Computed values

Formula & System & Theory & Remark & Chain tilt angle from the surface normal [deg] \\
\hline
(111) face of bare aluminum & ordered monolayer of the thiol C8H18S (R-SH → RS* + ½ H2, R = octyl), molecular coverage 3.63 nm⁻², 1 per periodic cell & rev-vdW-DF2 & this kind of calculation missed its lab check; such tilts were far too large & 49 \\
bare Ag(111) & ordered monolayer of the alcohol C12H26O (R-OH → RO* + ½ H2, R = dodecyl), 4.63 molecules per nm², 1 per cell & rev-vdW-DF2 & this kind of calculation missed its lab check; such tilts were far too large & 37 \\
bare Ni(111) & ordered monolayer of the phosphonic acid C12H27O3P (R-PO(OH)2 → RPO3* + H2, R = dodecyl), 3.85 molecules per nm², 1 per cell & rev-vdW-DF2 & this kind of calculation missed its lab check; such tilts were far too large & 46 \\